formula & symmetry & functional & energy of formation [eV/atom] \\
\hline
Sc2Co3Ir & R-3m & MACE-MPA-0 (machine-learned potential) & -0.5 \\